Ti3SiB (space group Cmcm), at 6 GPa by DFT-HSE06 -> density of states within about 0.2 eV of the Fermi energy 0.463 states/eV per atom
CrCo3 (space group I4/mmm) by WC (remark: doubtful: the run may have ended in a false, metastable or unconverged electronic or spin state) -> density of states within about 0.2 eV of the Fermi energy 1.640 states/eV per atom, average Fermi velocity 1.931 10⁵ m/s, largest atomic spin magnetic moment 0.000 μ_B